Crystal, Space group, Case, Theory, Remark, Result
uncovered (111) face of CoSi2 with a terminal silicon–cobalt–silicon trilayer, -, "Zr atom (bonded to 3 N and C, and to 3 Co of the surface) of intact adsorbed ZrCp(NMe2)3, 0.91 nm⁻² coverage", PBEsol ΔSCF on r2SCAN+rVV10 geometries, "not checked against measurements; partly dissociated, with a bond stretched by over 18%; less sure for a transition metal in a compound", "core-level Zr 3d5/2 binding-energy shift (relative to Zr bonded to 3 N and 5 C in gaseous ZrCp(NMe2)3, after adding the adsorbate-free surface's work function) 0.37 eV"
β-Ga2O3, C2/m, "Li on Ga's site next to Ti on Ga's site, charge +2, spin 3/2, on the Ga site with 4 O at a mean 1.84 Å and the Ga site with 6 O at a mean 2.00 Å, about Cs symmetry, nucleus: Ti with 6 O at 1.88 to 2.13 Å, part of the defect, 3.65 Å from the atom with the most spin", PBEsol on HSE06 geometries, "not checked against measurements; the ground state is unsure; the sign means little, as η is near 1", C_Q(⁴⁷Ti) 29.3 MHz
arsenic vacancy (V_As) close to the interface of indium-terminated InAs(001) with HfO2, -, "8.1 Å into the InAs from interface 1, the upper cation-terminated (001) face of InAs against HfO2, site bonded to 4 In", HSE06, one site in one model; this method missed its lab check, "isotropic HFCC (115In) of the atom with the largest spin population, charge state -2 2174.9 MHz"
otherwise H-covered Si(001)-2×1, -, "band of the Si-H stretch of SiH3 bonded to Si (mixed with the Si-H stretch of SiH3 bonded to C; one mode per cell) at the reacting site after the step Si2H6(g) → SiH3* + SiH3* (at the two atoms of one dimer (bare Si and bare C)), 2.4 nm² cell", PBEsol, not checked against measurements; the product may have lower forms, IR intensity per cell with the field normal to the surface 2.9 km/mol
cubic gallium monoarsenide, -, "vacancy–carbon complex (VAs–CAs), charge -1, spin 1/2, about C1 symmetry, nucleus: As with 4 Ga at 2.44 to 2.49 Å, 2.49 Å from the atom with the most spin", DD-PBE0 on HSE06 geometries, this charge is never the stable one, ⁷⁵As NQCC 25.3 MHz; ∫(ρ↑ − ρ↓) dV over the atom's Voronoi cell 0.056 electrons
a-InGaO (In:Ga = 1:5), -, "Ga atom (bonded to 4 O; 2.76 Å from the defect) at an O vacancy (charge 0; the missing O was bonded to 4 Ga; nearest metals Ga at 1.9 Å, Ga at 1.9 Å, Ga at 2.4 Å, Ga at 2.8 Å and Ga at 3.1 Å)", HSE06 on r2SCAN geometries, such values missed their lab check; a learned potential made the glass; includes a lasting rearrangement of the glass, ⁷¹Ga C_Q -11.3 MHz
the gas-phase protolysis PtF6 + CH3CH(CH3)OH → Pt(CH3CH(CH3)O)F5 + HF, -, -, ωB97M-V//ωB97X-D3(BJ), this method missed its lab check on activation energies; DFT didn't confirm the whole path; strong spin-orbit coupling is left out, H(TS) − H(separated reactants) at 298 K for triplet step 2 of 2 -61.6 kJ/mol
2H-tungsten(IV) selenide, -, "oxygen–nitrogen complex (OSe–NSe), 2H polytype, at the measured lattice, charge -1, C3v symmetry, local vibrational mode: the 4th highest of 5, 2-fold degenerate", r2SCAN, -, ω_harm 435 1/cm; harmonic vibrational frequency with ¹⁸O substituted for ¹⁶O at the defect O atom 412 1/cm
H at the (310)[001] Σ5 STGB of bcc W, -, "interstitial solute, areal density 3.15 nm⁻²", LAK + Landauer transport, the same calculation in r2SCAN missed its lab check on pure metals' clean boundaries; may not be converged, ΔRA relative to the clean boundary -0.060 fΩ m²; ASR (area-specific resistance) 1.22 fΩ m²; mean electron reflectivity 48.3 %; Landauer–Büttiker conductance per unit area 0.3959 ×10¹⁵ S/m²
the gas-phase dissociation Pt(OH)(acac)⁻ → Pt(acac)⁻ + OH, -, acac: acetylacetonato, ωB97M-V//ωB97X-D3(BJ), not checked against measurements, D(0 K) 4.07 eV
Si0.5Ge0.5(100)-2×1 with one H saturating the dangling bond of each dimer atom, -, "etch step (*Si)Ge(OH)3 + H2O(g) + H2O(g) → *SiH + Ge(OH)4(g) + H2O(g) (H2O breaking the last Ge-Si back bond, with a second H2O as the proton's relay; once the site has reacted with 2 H2O), initial d(Ge-O) = 1.78, 1.79, 1.80 Å and d(Ge-Si) = 2.40 Å at the reacting Ge, 2.40 Å bond broken, cell area 1.22 nm²", transition-state theory on RPBE//r2SCAN+rVV10, r2SCAN+rVV10 missed its lab check on barriers; one random arrangement of the alloy; the relay never takes the proton, log base 10 of the per-second reaction rate constant of the adsorbed species at 25 °C -23.0; log base 10 of the per-second reaction rate constant of the adsorbed species at 250 °C -7.9; log base 10 of the per-second reaction rate constant of the adsorbed species at 600 °C 0.1
amorphous Ru45W30C25 (a-Ru45W30C25), -, "melt-quenched, static structure", LDA + Kubo-Greenwood on PBEsol geometries, the same calculation in r2SCAN missed its lab check on glasses; some light atoms bonded to each other; a learned potential made the glass, ρ_0 139 μΩ-cm
vacancy on the Pd sublattice at the Si-terminated (001) surface of MnP-type PdSi, -, "bulk-truncated surface, most stable termination", PBEsol, the same calculation in r2SCAN missed its lab check on pure metals' adatoms; its lowest form is Si vacancy plus Pd vacancy plus Si adatom; a lower path may exist; a lower form of the defect may exist; may depend on the cell's size; this ideal face wouldn't be stable in equilibrium, E_m (∥ [010]) 1.83 eV; E_m along [010] (from the lowest metastable state on the path) 0.92 eV; TS energy along [010] relative to the unreconstructed defect 1.61 eV
oxygen-doped GaP (F-43m) with a dopant concentration of 3.9×10²⁰ atoms/cm³ (1.56% of the phosphorus replaced), -, "periodic dopants in the neutral charge state, lattice vectors of the r2SCAN-relaxed undoped host, spin-orbit effects omitted", LAK on r2SCAN geometries, not checked against measurements, "host-core-aligned shift of the valence band maximum (VBM) with doping -0.031 eV; VBM spectral weight 96 %; O character of the VBM 0.4 %; energy shift of the bottom of the conduction band on doping, with the cores of the host atoms lined up 0.026 eV; spectral weight retained by the conduction band edge 97 %; O-projected weight of the conduction-band edge 0.1 %"
(101) surface of α-cristobalite SiO2 with a single-silanol density of 4.9 nm⁻², -, "C atom (bonded to 3 H and C; one of 6 alike) of intact adsorbed Al(NEt2)3, 0.61 nm⁻² coverage", r2SCAN+rVV10, "at best metastable, as a reacted form is lower", bond length d(C-H) 1.09 angstrom; length of the C–C bond 1.53 angstrom; vertical offset Δz from the highest non-H atom of the pre-adsorption surface 4.1 angstrom
Pd3Ta4Te16, C2/m, "r²SCAN geometry, b < c < a setting", LAK, "without dispersion, so weakly bound layers or chains may lie too far apart", constant-mean-free-path ρλ (harmonic mean over the three principal axes) 50.3 ×10⁻¹⁶ Ω m²
(0001) face of ruthenium with 0.25 monolayer of atomic oxygen in a (2×2) superstructure on threefold hcp sites, -, "reaction Si2Cl6 → SiCl3* + SiCl3* (dissociative adsorption; SiCl3 = trichlorosilyl), 1.01 nm² surface cell", RPBE//r2SCAN+rVV10, not checked against measurements, "reaction energy ΔE, separated reactants → product -0.34 eV"
otherwise H-covered Ge(110), -, "reaction Ga(CH3)2* + H* → GaCH3* + CH4(g) (elimination from an adsorbed fragment; the group's CH3 leaves with the other site's H) at two bonded surface atoms (Ge-Ga(CH3)2 and Ge-H), 1.36 nm² cell", ωB97M-V//r2SCAN+rVV10, not checked against measurements, "activation energy 2.16 eV; energy barrier of the reverse surface reaction, from adsorbed products 1.46 eV"
SiHMe3 adsorbed on bare rutile SnO2(110), -, "coverage 0.78 per nm², intact", rev-vdW-DF2//r2SCAN+rVV10, "not checked against measurements; depends on the slab's thickness; at best metastable, as a reacted form is lower in r2SCAN+rVV10", ΔE_ads (negative means binding) -1.10 eV
monoclinic HfO2, P21/c, "Nb on Hf's site next to Si on Hf's site, charge -2, spin 1/2, about C1 symmetry, nucleus: O with 1 Si at 1.70 Å and 2 Hf at 2.11 to 2.15 Å, 4.55 Å from the atom with the most spin", DD-PBE0 on HSE06 geometries, may be spin-contaminated, ¹⁷O A_iso 29.5 MHz; ¹⁷O anisotropic hfi parameter (A∥ − a)/2 7.75 MHz; eQV_zz/h at the ¹⁷O nucleus 2.47 MHz; ∫(ρ↑ − ρ↓) dV over the atom's Voronoi cell -0.043 electrons
non-crystalline SiOₓ of composition x = 1.75 (Si40O70 cell), -, one NH3 molecule, rev-vdW-DF2 on r2SCAN+rVV10 geometries, not checked against measurements; the glass is a bond-switching model; in some cells a lower path may be missing, "energy barrier for permeation from the gas phase to the highest saddle point on the most favourable path through the glass, median across 5 simulation cells 0.53 eV; median migration energy E_m of 5 model cells (deepest site to the peak of the lowest-barrier path across the glass) 1.16 eV"
amorphous In2O3, -, "O atom (bonded to 4 In at 2.16 to 2.23 Å) (the lower in coupling of 2 such), defect-free, quenched sample 7", LAK on r2SCAN geometries, such values missed their lab check; a learned potential made the glass, ¹⁷O NMR quadrupolar coupling parameter C_Q 1.60 MHz
C on Si's site near the interface of SiO2 on 4H-SiC(1-100), -, "1.3 Å into the amorphous SiO2 from interface 1, at a site bonded to 4 O", TASK, one site in one model; shallow levels aren't counted, thermodynamically stable charge state over the entire 4H-SiC band gap 0.00 e
a-InZnO (In:Zn = 1:1), -, "In atom (neighbours O at 2.04, 2.04, 2.10, 2.20 and 2.59 Å; nearest metal Zn at 3.00 Å; 2.74 Å from the defect) at an O vacancy (charge +2; the missing O was bonded to 4 In; nearest metals In at 2.6 Å, In at 2.7 Å, In at 2.7 Å, In at 2.8 Å and Zn at 3.4 Å)", LAK on r2SCAN geometries, "such values missed their lab check, which had only other elements; a learned potential made the glass; includes a lasting rearrangement of the glass", ¹¹⁵In quadrupolar coupling constant C_Q 299 MHz; asymmetry η_Q of the quadrupole coupling tensor 0.46